{"compound": "Ca2ScNbO6", "space_group": "I4/m, no. 87", "method": "CHGNet 0.3.0+D3(BJ) (machine-learned potential)", "softest optical mode frequency at q = 0 (negative if unstable) [cm^-1]": -143.2}
{"compound": "W2S3Se", "space_group": "P-3m1, no. 164", "system": "(0001)-plane biaxial strain: +2.4%", "method": "SevenNet-0+D3(BJ) (machine-learned potential)", "remark": "without LO-TO splitting", "highest phonon wavenumber at q = 0 (without LO–TO splitting) [cm^-1]": 393}
{"compound": "rock-salt yttrium monosulfide", "space_group": "Fm-3m, no. 225", "method": "PBEsol", "remark": "without LO-TO splitting", "highest phonon wavenumber at q = 0 (without LO–TO splitting) [cm^-1]": 300}
{"compound": "GeSiC2", "space_group": "P3m1", "system": "+1.2% biaxial strain in the (11-20) plane", "method": "PBEsol", "mean atomic volume [Å3/atom]": 11.3}